Computed values

With HSE06 hybrid DFT, we obtain for SiO2/Si(110) interface with a nearby oxygen vacancy (at a depth of 3.5 Å in amorphous SiO2 from interface 1, 2-fold coordinated by Si) (remark: one site in one model; one charge is only metastable; not converged with the cell's size; this method missed its lab check) a vertical level above valence band of Si (charge +2 to +1) of 1.49 eV, a relaxation energy after the vertical transition (charge +2 to +1) of 2.12 eV and a mass-weighted displacement ΔQ between the charge states (+2/+1) of 3.4 amu^½ Å.